Calculated properties

## CdCu₂SiSe₂S₂ in Pmn2₁, orthorhombic, temperature: 600, bands: hse06, carriers: holes, doping: 19
strained cells' levels (r²SCAN, without spin-orbit coupling) results
hole deformation potential: 1.4 eV

## ordered Mg₀.₂₅Cd₀.₇₅Te in Amm2, orthorhombic
r²SCANh, of the electrons alone, at long wavelengths results
linear birefringence: 0.008
n: 2.528

## double perovskite WNiBa₂O₆, (110) face
r²SCAN+U results
E_surf: 1.08 J/m2

## Co₂Nb₃Si in Fd3̄m, cubic
r²SCAN results
calculated band gap: 0.00 eV